According to DLPNO-CCSD(T)/CBS//B3LYP-D4 plus ωB97M-V/SMD solvation, the reaction of NH3 with Si(OH)2F–OSiH3 (model compound for SiO2) that cleaves the Si–O linkage in aqueous solution (3 extra explicit H2O, [etchant] = 1 M, associative pathway) (remark: this method missed its lab check) has an activation free energy at 25 °C (largest rise from the reactants or any earlier minimum) of 110.3 kJ/mol and a log10 of the reaction rate per bond in 1/s from the Eyring equation at 25 °C with 1 M etchant of -6.5. At the RPBE//rev-vdW-DF2 level, the reaction SiHBr3* → SiBr3* + H* on W(110) (remark: it probably has a faster way to split; the saddle is mainly another motion than the bond's breaking; the reactant is unbound in this method, so this means little; the top lies below the separated reactants or products) shows a forward activation barrier from the adsorbed reactant of -0.19 eV. According to transition-state theory on rev-vdW-DF2//r2SCAN+rVV10, H2 adsorbed on noncrystalline HfO2 having OH at an areal density of 6.7 per nm², plus the surface species produced by Ru(dmbd)(CO)3 → Ru(dmbd)(CO)2* + CO (in-plane cell area 1.19 nm²) (remark: not checked against measurements; one patch of a glass that a learned potential made; the precursor's own reaction is doubtful) has a common logarithm of k_des in s⁻¹ for the molecularly adsorbed species leaving intact at 350 °C of 13.1 and a common logarithm of k_des in s⁻¹ for the molecularly adsorbed species leaving intact at 450 °C of 13.0. At the r2SCAN + T-matrix and Boltzmann transport level, interstitial P in BN in F-43m (charge +3, no free-carrier scattering, 1e20 defects/cm³) (remark: this method missed its lab check on dopants that give free carriers; the defect's scattering is probably a little low) shows a mean phonon relaxation rate due to defect scattering at 3 THz of 0.98 ns⁻¹, a mean phonon relaxation rate due to defect scattering at 4 THz of 3.5 ns⁻¹, a mean phonon relaxation rate due to defect scattering at 6 THz of 25 ns⁻¹, a mean phonon relaxation rate due to defect scattering at 8 THz of 150 ns⁻¹, a mean phonon relaxation rate due to defect scattering at 12 THz of 310 ns⁻¹ and a mean phonon relaxation rate due to defect scattering at 16 THz of 220 ns⁻¹.